According to r²SCAN+rVV10, HfGaSbO₆ (P2₁/c) has a computed band gap of 2.88 eV.

According to r²SCAN+U, Ti₃Fe₈O₁₈ (P3) has a largest local moment of 3.93 μB, a μ_0M_s of 0.00 T and an energy change from FM to the most stable non-FM ordering of -191 meV per magnetic atom.

According to PBEsol, V₅Ba₂As₅ (I4/m) has a mean atomic volume of 21.0 Å³/atom.

According to r2SCAN, Mo5As4 (I4/m) has a theoretical density of 8.49 g/cm3, an E_coh of 4.72 eV/atom and a total density of states (TDOS) at EF of 0.408 per eV per atom.

At the HSE06 level, InYbBaF₇ (P2/c) shows a computed band gap of 0.00 eV.

At the HSE06 level, Ge2V3S6 (R-3) shows a computed band gap of 2.34 eV.

According to r2SCAN, PdMnGe (Pnma) has a theoretical density of 8.38 g/cm3, an E_coh of 4.12 eV/atom and a total density of states (TDOS) at EF of 0.463 per eV per atom.

At the HSE06 level, Nb₁₂Li₁₁O₃₆ (P1) shows a computed band gap of 2.37 eV.

According to r2SCAN, NiCoFe₂ (P4/mmm) has a theoretical density of 8.31 g/cm3, a decomposition energy (negative if stable) of 75 meV atom⁻¹, an E_coh of 4.77 eV/atom and a total density of states (TDOS) at EF of 1.07 per eV per atom.

At the r2SCAN level, Ta₃TiBa₄O₁₂ (Im-3m) shows a critical shear strain γc at peak stress of 26 % and an ideal strength τ_max for (001)[100] shear of 24.1 GPa.

At the r²SCAN+rVV10 level, Ag₃Sb (I4/mmm) shows a magnetic moment per atom of 0.00 Bohr magnetons per atom.

At the r2SCAN level, Co3SnSi (P4/nmm) (remark: the magnetic order is undecided) shows a largest local moment of 1.95 μB, a μ_0M_s of 0.71 T, a magnitude of the spin polarization at the Fermi level of 37 % and an energy change from FM to the most stable non-FM ordering of 2 meV per magnetic atom.

According to HSE06, Rb8Ba6Lu6SnTe7O42 (R-3) has a computed band gap of 3.22 eV.

At the r²SCAN+rVV10 level, KCrTe2 (R-3m) (remark: the magnetic order is undecided) shows a magnetic moment per atom of 0.75 Bohr magnetons per atom.

According to r2SCAN, IrYB (P2₁/c) has a theoretical density of 9.75 g/cm3, a decomposition energy (negative if stable) of -19 meV atom⁻¹, an E_coh of 6.66 eV/atom and a total density of states (TDOS) at EF of 0.42 per eV per atom.

According to rev-vdW-DF2, HfBiCl₇ (Pmc2₁) has a mean atomic volume of 28.9 Å³/atom.

At the HSE06 level, calcium metaborate(II) shows a computed min. direct gap of 7.93 eV.

At the r2SCAN level, NiLa₃O₄ (P-3m1) shows a mean atomic volume of 16.6 Å³/atom.

According to HSE06+D3, RhGaFeCuO₅ (P3m1) (remark: the magnetic order is undecided) has a magnetic moment per atom of 0.00 Bohr magnetons per atom.

At the r2SCAN level, Bi2O3(SeO4) (P21) shows a mean atomic volume of 14.6 Å³/atom.

At the r²SCAN+rVV10 level, Ga2SnO3 (P2/m) shows a ΔEf of -1.57 eV/atom.

At the r2SCAN level, SnPO₄Cl (C2/c) shows a V_avg (vs. Li, lower cutoff 1.5 V) of 2.71 V, a specific capacity for lithium down to 1.5 V of 430 mAh/g, a ΔV/V (Li half-cell, discharged to 1.5 V) of 41 % and a proportion of total capacity available from complete Sn reduction of 100 %.

According to r2SCAN, MoAuN (P3m1) has a ΔEf of -0.32 eV/atom.

According to r²SCAN+rVV10, Cu₂PF (P1) has a ΔEf of -0.85 eV/atom.

According to the learned potential PET-MAD, at its own relaxed structure and not DFT's, Ba₂C₃ (C2/m) has a MLIP-relaxed volume of 20.38 Å³/atom, a formation energy ΔEf with structures relaxed and evaluated by a machine-learned interatomic potential of -0.162 eV/atom and an energy relative to competing phases from a machine-learning potential at its own optimized geometries of 8 meV atom⁻¹.

According to r2SCAN, ZrMo2N4 (P212121) has a theoretical density of 7.12 g/cm3, a decomposition energy (negative if stable) of -164 meV atom⁻¹ and an E_coh of 6.30 eV/atom.

At the r²SCAN+rVV10 level, SnGa₄Sb₂Te (I-42m) shows a bulk modulus K of 51 GPa.

At the r2SCAN level, Pt₄Zr₃Sb₄ (I-42m) shows a magnetic moment per atom of 0.00 Bohr magnetons per atom.

At the r2SCAN level, ZnCu₂O₂ (P2₁2₁2) shows a theoretical density of 5.96 g/cm3, a decomposition energy (negative if stable) of 59 meV atom⁻¹, an E_coh of 3.89 eV/atom and a total density of states (TDOS) at EF of 0.02 per eV per atom.

At the r²SCAN+U+rVV10 level, FeRhO₆S (P2₁/c) shows a mean atomic volume of 10.5 Å³/atom.

According to AFQMC on cohesion (against r²SCAN), ScAlB₂O₆ (R-3) has an AFQMC correction to the cohesive energy of -0.04 eV/atom.

At the r²SCAN+U level, Ti₂Sr₂AsF₅ (P2₁) (remark: the magnetic order is undecided) shows a largest local moment of 1.21 μB, a μ_0M_s of 0.04 T and a magnitude of the spin polarization at the Fermi level of 7 %.